Q: What does HSE06 (partly with r2SCAN force constants) + T-matrix and Boltzmann transport give for Co_C in 4H-carborundum (4H polytype, quasi-cubic (k) C site, charge -1, Co relaxed off the site, like an interstitial beside a vacancy, no free-carrier scattering, averaged over directions) (remark: the same calculation in r2SCAN missed its lab check on dopants that give free carriers; the defect's scattering is probably a little low; rough, as it's largely extrapolated to long waves; from a small supercell, whose images affect the defect strongly)?
A: The phonon heat conductivity for 1 × 10²¹ defects per cubic centimeter at 300 K is 56.6 W/m-K.